Simulation summary

- OH-covered a-InGaZnO4 with 6.9 OH nm⁻², reaction O-AlMeCl* + H2O → O-AlCl(OH)* + CH4 (co-reactant's ligand exchange; following O-H* + AlMe2Cl → O-AlMeCl* + CH4; the grafted Al is bonded to one O and one OH of the surface), 1.16 nm² cell: rev-vdW-DF2//r²SCAN+rVV10 (remark: r2SCAN+rVV10 missed its lab check on barriers; a higher saddle may lie on the way; one patch of a glass that a learned potential made; other bonds change too; the barrier may be largely the molecule's release from another site) activation energy with respect to the adsorbed reactant 1.15 eV, relative energy of the transition state (zero = separated reactants) 0.36 eV, Ea,rev (from adsorbed products) 1.89 eV, overall energy barrier including desorption (largest rise from any state to a later one) 1.25 eV